Crystal; Symmetry; Functional; Remark; Energy of mixing ΔE_mix (reference states: Mg2Cd2HgTe5 and Mg2Cd2HgSe5, both in space group C2) [meV/atom]
Mg2Cd2HgTe2Se3; P1; WC; doubtful: it includes the strain energy of another functional's geometry; 17.99